Formula; Case; Theory; Shortest bond length Sn-O [Å]; Longest bond length Sn-O [Å]
bare rutile SnO2(110); "surface Sn atom (bonded to 6 O; 1.2 Å below the surface's top heavy atom; one of 6 alike)"; r²SCAN+rVV10; 1.98; 2.16